Crystal; Case; Method; Remark; dTS(Al-H), breaking bond [Å]; abs(ν_imag) at the TS, rigid slab [1/cm]; net Bader charge of the adsorbate at the transition state [e]; Zero-point energy correction to the forward activation energy [eV]
AlH(CH3)2* → Al(CH3)2* + H* on Al-terminated θ-CuAl2(001) with 9.6 Cl/nm² preadsorbed; slab cell with a surface area of 1.46 nm²; rev-vdW-DF2; "the layer has a lower arrangement that the search missed; the surface itself rearranges; the layer rearranges into a higher form than its reference, and a lower one may exist; may include a further rebuilding of the surface"; 2.16; 67; 0.15; -0.02
the reaction AlHF2* → AlF2* + H* on Al-terminated NiAl(100); -; rev-vdW-DF2; -; 3.37; 26; -1.51; -0.02